DFT results

Compound & Space group & Functional & Maximum local magnetic moment [μB] \\
\hline
Co$_2$O$_5$S & C2/m & r²SCAN & 2.56 \\